Q: What does GAM give for Co$_{2}$Cu$_{4}$Al (space group #12) (remark: doubtful: it includes the strain energy of another functional's geometry)?
A: The ΔE$_{f}$ is 0.05 eV atom⁻¹.

Task: estimate the PBEsol result for CdOsBr$_{6}$ (space group #148).
Answer: ΔE$_{f}$ -0.49 eV atom⁻¹

Task: estimate the HSE06 result for Zr$_{4}$Cu$_{3}$Ni$_{5}$Sn$_{4}$ (space group #215) (remark: doubtful: it includes the strain energy of another functional's geometry).
Answer: ΔE$_{f}$ -0.50 eV atom⁻¹

Task: estimate the PBEsol result for Al5GaNP3As2 (space group Pm).
Answer: ΔE$_{f}$ -0.47 eV atom⁻¹

Q: What does LDA give for ZrCo$_{2}$Sb$_{2}$ (space group #164) (remark: doubtful: it includes the strain energy of another functional's geometry)?
A: The ΔE$_{f}$ is -0.32 eV atom⁻¹.

Q: What does PBEsol give for SrCdGeSe4 (space group Ama2, No. 40)?
A: The ΔE$_{f}$ is -0.88 eV atom⁻¹.

Task: estimate the PET-OMat-S (machine-learned potential) result for Co$_{2}$NiAl$_{2}$ (space group #160).
Answer: ΔE$_{f}$ -0.36 eV atom⁻¹

Q: What does MS1 give for PtCu$_{6}$Ge (space group #187)?
A: The ΔE$_{f}$ is -0.10 eV atom⁻¹.

Task: estimate the PBEsol result for Li$_{2}$MnSiSe$_{4}$ (space group #82).
Answer: ΔE$_{f}$ -0.71 eV atom⁻¹

Q: What does HSE06 give for LaTlInYSe$_{4}$ (space group #10) (remark: doubtful: it includes the strain energy of another functional's geometry)?
A: The ΔE$_{f}$ is -1.55 eV atom⁻¹.

Task: estimate the PET-OMat-S (machine-learned potential) result for IrCu4Al5 (space group P4/mmm) (remark: doubtful: it relaxed to a cell whose proportions differ from the given one's by over 8%).
Answer: ΔE$_{f}$ -0.33 eV atom⁻¹

Q: What does PBEsol give for CrPt$_{2}$In (space group #123)?
A: The ΔE$_{f}$ is -0.25 eV atom⁻¹.

Task: estimate the PET-OMat-S (machine-learned potential) result for Ti3Cr2C2N3 (space group I4mm).
Answer: ΔE$_{f}$ -0.93 eV atom⁻¹

Q: What does LAK give for In$_{2}$AlN$_{2}$As (space group #156) (remark: doubtful: it includes the strain energy of another functional's geometry)?
A: The ΔE$_{f}$ is -0.25 eV atom⁻¹.

Q: What does r²SCAN give for Fe3GaAl2 (space group P4/mmm) (remark: doubtful: it relaxed to a cell whose proportions differ from the given one's by over 8%)?
A: The ΔE$_{f}$ is -0.09 eV atom⁻¹.

Task: estimate the LDA result for TaW2CN2 (space group P3m1) (remark: doubtful: it includes the strain energy of another functional's geometry).
Answer: ΔE$_{f}$ -0.88 eV atom⁻¹

Task: estimate the PBEsol result for Ba$_{4}$SbTe$_{2}$F (space group #139).
Answer: ΔE$_{f}$ -1.77 eV atom⁻¹

Q: What does r²SCAN give for Ni$_{5}$B$_{2}$ (space group #65) (remark: doubtful)?
A: The ΔE$_{f}$ is -0.10 eV atom⁻¹.

Task: estimate the LDA result for W$_{3}$CrO$_{12}$ (space group #8).
Answer: ΔE$_{f}$ -2.35 eV atom⁻¹

Q: What does rMS-RPBEl give for UPd4Al (space group F-43m, No. 216) (remark: doubtful: a missing or small moment may come from starting with too little spin, or none)?
A: The ΔE$_{f}$ is -0.32 eV atom⁻¹.

Task: estimate the BLYP result for CaInVF$_{6}$ (space group #149) (remark: doubtful: it includes the strain energy of another functional's geometry).
Answer: ΔE$_{f}$ -3.21 eV atom⁻¹

Task: estimate the PBEsol result for CuCNTe (space group #186).
Answer: ΔE$_{f}$ 0.38 eV atom⁻¹

Task: estimate the r²SCAN result for Ti$_{3}$TaCN (space group #38) (remark: doubtful: it includes the strain energy of another functional's geometry).
Answer: ΔE$_{f}$ -1.08 eV atom⁻¹

Q: What does MS-PBEl give for HfZnGa$_{2}$ (space group #123)?
A: The ΔE$_{f}$ is -0.44 eV atom⁻¹.